ErDyO2Br2 in P4mm, no. 99
functional: r²SCAN+rVV10
nearest neighbours (Er–O): 2.19 Å
nearest neighbours (Dy–O): 2.22 Å
nearest neighbours (Dy–Br): 3.13 Å
nearest neighbours (Er–Br): 3.14 Å

Zn3Ta2Ge in P63/mmc, no. 194
functional: r2SCAN
colour CIELAB (L*): 78
colour CIELAB (a*): -1
colour CIELAB (b*): 4
colour CIELAB (C*): 4

NaCrTi2O6 in C2/c
functional: HSE06
sizes of the largest moments within atomic spheres (Cr): 2.45 μB

Cd2Hg2MgTe5 in I-4m2, no. 119
functional: r²SCAN+rVV10
hole mass (in the ab plane): 0.52 m_e
hole mass (along c): 1.3 m_e

MgAl in I41/a
functional: r2SCAN
electrons per atom (filled shells, Al 3p): 3.0
band centre from the Fermi level (filled shells, Al 3p): -2.99 eV

Y2SmNa3S6 in C2/m, no. 12
functional: r²SCAN shifted to the HSE06 gap
remark: 4f levels left out
onset of direct absorption at 1 per μm: 3.97 eV
calculated onset above band gap: 0.76 eV
onset of direct absorption at 10 per μm: 4.03 eV
direct absorption at 589 nm: 0.00 per μm
efficiency of an ideal solar cell 0.5 μm thick by direct absorption: 0.1 %

PdTi3N in Cmcm, no. 63
functional: r2SCAN
volume: 13.7 Å³ per atom

ZrCoCuIn in F-43m
functional: r2SCAN
colour CIELAB (L*): 73
colour CIELAB (a*): -1
colour CIELAB (b*): 4
colour CIELAB (C*): 4

Hf3N2 in R3m, no. 160
functional: r2SCAN
width of hyperbolic range: 0.00 eV
mean interband ε2 from 800 to 2500 nm: 34

WPd6Cu in P4/mmm
functional: r2SCAN
mean Bader charge (W): 1.19 e
mean Bader charge (Pd): -0.24 e
mean Bader charge (Cu): 0.25 e

D022-Ga3Ti
functional: r2SCAN
field gradient Vzz (Ti): -1.25 ×10²¹ V/m²
field gradient's asymmetry (Ti): 0.00
quadrupole coupling size (Ti): 7.45 MHz
highest NQR line (Ti): 1.60 MHz

Ti3Te3S in P21/m, no. 11
functional: r2SCAN
mean Bader charge (Ti): 1.43 e
mean Bader charge (Te): -0.87 e
mean Bader charge (S): -1.68 e

Ni6Cu3Zn in Cm
functional: r2SCAN
volume: 11.1 Å³ per atom

EuRhSiN in P4/nmm
functional: r2SCAN
nearest neighbours (Si–N): 1.71 Å
nearest neighbours (Rh–Si): 2.35 Å
nearest neighbours (Eu–N): 2.40 Å

Li4GeRuO6 in C2, no. 5, Ru-99 Mossbauer data
functional: r2SCAN
isomer shift against Ru metal (Ru): -0.24 mm/s
quadrupole coupling (Ru): -1.51 mm/s
field gradient Vzz (Ru): -19.5 ×10²¹ V/m²
field gradient's asymmetry (Ru): 0.05

Mn7CrO16 in P2/m
functional: r²SCAN+U
field gradient Vzz (Cr): 6.82 ×10²¹ V/m²
field gradient's asymmetry (Cr): 0.09
quadrupole coupling size (Cr): 24.7 MHz
highest NQR line (Cr): 12.4 MHz